First-principles data

At the ωB97M-V/SMD//B3LYP-D4 level, the fourth transition state in the aqueous cleavage of the Si-N bond of SiF3-N(SiH3)2 (a cluster model of silicon nitride) by HF with acetic acid (3 further explicit waters, etchant at 1 mol/L, its parts already together, associative path; at this point: H transfer) shows a Si-N Wiberg bond order (bond to the leaving group) of 0.41, an intrinsic atomic orbital charge on the central Si of 1.96 e and an intrinsic atomic orbital charge on the leaving N of -1.09 e.